Computed values

* Fe2PtNi (1 1 0) [Pmmm], 8.5 Å film: PBEsol work function φ 5.12 eV
* Mo4SSe4Te3 [P3m1], point defect Se_Te[0] (site 1 of 3), 48-atom cell: r2SCAN+D3(BJ) avg. 1NN radial relaxation around the defect (+ outward, − inward) -0.039 Å, largest atomic shift in the host crystal 0.039 Å
* Ba2PtAuAs2 [P-6m2], point defect V_Au[0], 24-atom cell, from the pure elements: BLYP (remark: doubtful: it includes the strain energy of another functional's geometry) ΔE_f 0.49 eV
* ordered Zn0.75Cd0.25P2 [C222]: HSE03 (remark: doubtful: it includes the strain energy of another functional's geometry) enthalpy of mixing ΔH_mix from the I4122 end members CdP2 and ZnP2 4.158 meV per atom